HSE06 hybrid DFT run on Li4TeO5 [No. 2], (1-13) slab, terminated by Li4TeO5 over Li4TeO5, from the bulk band edges finished: electron affinity = 2.55 eV
HSE06 hybrid DFT run on BaSiF6 [No. 166], (10-10) slab, terminated by F (out of 3 F) over 2 F (out of 3 F) and BaSi, from the bulk band edges finished: electron affinity = 0.35 eV
HSE06 hybrid DFT run on PbZrF6 [No. 67], (001) slab, terminated by Pb over 4 F, from the bulk band edges finished: electron affinity = 0.33 eV
HSE06 hybrid DFT run on delafossite YCuO2 [No. 166], (01-15) slab, terminated by a half layer of YO2 over Cu, from the bulk band edges finished: electron affinity = 2.00 eV
HSE06 hybrid DFT run on Sr2GaTaO6 [No. 87], (101) slab, terminated by a half layer of Ga over O, from the bulk band edges finished: electron affinity = 0.02 eV
r2SCAN+rVV10 run on MgBeTe2 [No. 122], (101) slab, terminated by a half layer of Te over Be, from the bulk band edges finished: electron affinity = 3.89 eV
r2SCAN meta-GGA run on MgZnSi2P4 [I-4], (001) surface, ending in half a plane of MgSi over 2 P, from the bulk band edges finished: electron affinity = 3.15 eV
HSE06 hybrid DFT run on In2GeS4 [No. 12], (201) slab, terminated by S over S and In, from the bulk band edges finished: electron affinity = 4.28 eV
HSE06 hybrid DFT run on ilmenite CoMnO3, (01-12) slab, terminated by O over O and Co, from the bulk band edges finished: electron affinity = 4.18 eV
r2SCAN+U run on fenaksite (KNaFeSi4O10), (010) slab, terminated by O (out of 3 O) over Si, 2 O (out of 3 O) and KO2, from the bulk band edges finished: electron affinity = 1.95 eV
r2SCAN+U run on double perovskite Ca2FeSbO6, (001) slab, terminated by 2 O over FeSb, from the bulk band edges finished: electron affinity = 3.89 eV
r2SCAN meta-GGA run on Al7S10 [No. 155], (11-20) slab, terminated by S over 2 S, from the bulk band edges finished: electron affinity = 3.15 eV